First-principles data

With vdW-DF-cx, we obtain for HfZr2N3 (Immm) a density of states N(E) averaged over approximately E_F ± 0.2 eV of 0.309 states/eV per atom.
Calculations on HfRuTiN3 (Imm2) with DFT (PBE) yield a density of states N(E) averaged over approximately E_F ± 0.2 eV of 0.378 states/eV per atom.
Calculations on the YFe2Si2 (100) surface (No. 139) (3.9 Å film) with DFT (PBE) (remark: doubtful) yield a density of states N(E) averaged over approximately E_F ± 0.2 eV of 1.387 states/eV per atom.
Calculations on the CoAg2Cu (110) surface (No. 99) (7.7 Å film) with DFT (PBEsol) yield a density of states N(E) averaged over approximately E_F ± 0.2 eV of 0.766 states/eV per atom, a spin polarization around the Fermi energy of -63.86 % and a maximum site-projected spin moment of 1.808 μB.
With DFT (PBEsol), we obtain for the TiTaSi2 (100) surface (No. 71) (7.1 Å film) (remark: doubtful) a density of states N(E) averaged over approximately E_F ± 0.2 eV of 0.683 states/eV per atom.
With DFT (r2SCAN), we obtain for the HfZrN2 (010) surface (No. 12) (6.4 Å film) a density of states N(E) averaged over approximately E_F ± 0.2 eV of 0.506 states/eV per atom.
Calculations on the LaO (110) surface (No. 225) (7.2 Å film) with DFT (PBEsol) yield a density of states N(E) averaged over approximately E_F ± 0.2 eV of 0.784 states/eV per atom.
Calculations on the TaWN2 (100) surface (No. 31) (9.2 Å film) with DFT (PBEsol) yield a density of states N(E) averaged over approximately E_F ± 0.2 eV of 0.397 states/eV per atom.
With DFT (PBE), we obtain for the Ta2MoCo (110) surface (No. 225) (8.8 Å film) a density of states N(E) averaged over approximately E_F ± 0.2 eV of 0.849 states/eV per atom, a spin polarization around the Fermi energy of 9.48 % and a maximum site-projected spin moment of 0.785 μB.
Calculations on the TiP-type HfP (11-20) surface (5.4 Å film) with DFT (r2SCAN) yield a density of states N(E) averaged over approximately E_F ± 0.2 eV of 0.377 states/eV per atom.
With r²SCAN+rVV10, we obtain for the PtNiSi2 (010) surface (No. 26) (5.8 Å film) (remark: doubtful) a density of states N(E) averaged over approximately E_F ± 0.2 eV of 0.610 states/eV per atom.
Calculations on the VNbN2 (110) surface (No. 36) (3.9 Å film) with DFT (PBE) yield a density of states N(E) averaged over approximately E_F ± 0.2 eV of 0.871 states/eV per atom.
With DFT (r2SCAN), we obtain for the fluorite-type LaH2 (110) surface (5.9 Å film) a density of states N(E) averaged over approximately E_F ± 0.2 eV of 0.368 states/eV per atom.
With LDA (VWN), we obtain for the (001) surface of rock-salt HfN (Fm-3m) (13.5 Å film) a density of states N(E) averaged over approximately E_F ± 0.2 eV of 0.273 states/eV per atom.
With DFT (LDA), we obtain for the IrIn2 (010) surface (No. 70) (10.0 Å film) a density of states N(E) averaged over approximately E_F ± 0.2 eV of 0.593 states/eV per atom.
Calculations on TiS (P-6m2) with DFT (LDA) (remark: doubtful) yield a density of states N(E) averaged over approximately E_F ± 0.2 eV of 0.201 states/eV per atom.